Simulation summary

Al substituting for Ga complexed with a Ga vacancy (Al_Ga–V_Ga) in wurtzite GaN (charge -1, spin 1, about C1 symmetry, nucleus: Ga with 4 N at 1.93 to 1.98 Å, 1.93 Å from the atom with the most spin) was studied in HSE06 (remark: the isotropic part lacks core polarization), where its isotropic ⁶⁹Ga hyperfine coupling a equals -47.8 MHz and its axial ⁶⁹Ga hyperfine coupling b (A∥ = a + 2b) equals 0.40 MHz.